Compound & Symmetry & Method & DOS near E$_F$ (about ±0.2 eV) [states/eV per atom] & ⟨v$_F$⟩ [10⁵ m/s] \\
\hline
MoNi & R-3m & LAK & 1.129 & 4.521 \\